Simulation summary

According to DFT-PBEsol, a random distribution of W on the Ni sublattice of NiSi (Pnma) (defect-to-lattice-site ratio 6.2:100, corresponding to 12% of the nickel positions) (remark: a cell changed shape, which a film might not allow) has an RMS atomic displacement from lattice sites of 0.15 Å and a greatest principal strain in any simulation cell with respect to the perfect crystal of equal volume, uncertain by ≤2 points of 5.2 %.